{"formula": "Ba2AuP", "sg": "Fm-3m", "xc": "r²SCANh", "enthalpy of formation [eV atom⁻¹]": -1.1}
{"formula": "Na6LaSb3", "sg": "R-3m", "xc": "HSE06", "enthalpy of formation [eV atom⁻¹]": -0.7}
{"formula": "HgInPSe", "sg": "R3m", "xc": "r²SCAN+rVV10", "enthalpy of formation [eV atom⁻¹]": -0.3}
{"formula": "Tl2MgNiAl4F18", "sg": "P-1", "xc": "r2SCAN", "enthalpy of formation [eV atom⁻¹]": -3.4}
{"formula": "BaNiO3", "sg": "P63cm", "xc": "LDA", "enthalpy of formation [eV atom⁻¹]": -2.0}
{"formula": "In5Se2S4", "sg": "C2/m", "xc": "PBEsol", "enthalpy of formation [eV atom⁻¹]": -0.5}
{"formula": "Y4CON2", "sg": "R-3m", "xc": "r2SCAN", "enthalpy of formation [eV atom⁻¹]": -1.9}
{"formula": "gamma-MgH2", "sg": "Pbcn", "xc": "HSE06", "enthalpy of formation [eV atom⁻¹]": -0.2, "lab value": "MgH2 (phase not stated): formation enthalpy -76.1 kJ/mol, or -0.263 eV/atom (mean of calorimetric and van't Hoff values, calorimetry and van't Hoff)"}
{"formula": "LiN3", "sg": "C2/m", "xc": "r²SCANh", "enthalpy of formation [eV atom⁻¹]": -0.1, "lab value": "formation enthalpy 10.8 kJ/mol (298 K)"}
{"formula": "ZnMnSe2", "sg": "I-42d", "xc": "r2SCAN", "enthalpy of formation [eV atom⁻¹]": -0.9}
{"formula": "Ca2Pd3Zn", "sg": "R-3m", "xc": "r2SCAN", "enthalpy of formation [eV atom⁻¹]": -0.7}
{"formula": "NbSeBr3", "sg": "P2/c", "xc": "r²SCAN+rVV10", "enthalpy of formation [eV atom⁻¹]": -1.0}